Computed values

formula  symmetry  case  method  remark  result
HfZr2Se6  R-3  sheet, 3 layers  HSE06@PBE  -  electron affinity (EA) 4.7 eV
FeB-type HfSi  Pnma  Vac_Hf×, hafnium-rich, 32 atoms/cell  r2SCAN  -  E_form 3.7 eV
Sn3Ge  P3m1  (11-20) surface, 4.5 Å film, hydrogen-capped  PBE+D3(BJ)  -  electron affinity (EA) 3.1 eV
RuCoAl2  P21  (100) surface, 9.3 Å film  LDA  -  mean nearest-neighbour distance 2.377 Å; geometric slab thickness excluding atomic radii 8.217 Å; shortest interatomic distance 2.359 Å
ordered AlSe0.5S0.5  P63mc  free-standing 2D crystal, 2L  PBE+D3(BJ)  -  calculated lowest direct bandgap 2.526 eV
(11-20)-oriented ZrSiC2 surface  P3m1  film 5.0 angstroms in thickness  r2SCAN+SOC  doubtful: it includes the strain energy of another functional's geometry  surface energy γ 1.7 J/m²
Eu3Zn6As4P2  C2/m  -  MACE-MPA-0 (machine-learned potential)  -  enthalpy of formation -0.7 eV per atom
ordered Sn0.5Si0.5O2  Cmmm  Vac_O× (4-fold site), pure-element reservoirs, 24-atom supercell  MACE-MPA-0 (machine-learned potential)  doubtful: a label or description may not fit the structure that was computed  E_form 3.6 eV
(010)-oriented Se2SiO6 surface  P21/c  film 6.5 angstroms in thickness  rSCAN  doubtful: it includes the strain energy of another functional's geometry  surface energy γ 1.4 J/m²
(11-20)-oriented Y2Sc2Si3 surface  P-6m2  film 11.8 angstroms in thickness  PBEsol  -  surface energy γ 1.1 J/m²
(010)-oriented Sb2SeTe2 surface  Pm  film 14.7 angstroms in thickness  PBE  -  electron affinity (EA) 4.5 eV
NaLi5Cl4Br2  C2/m  -  LDA  -  me* 0.37 m0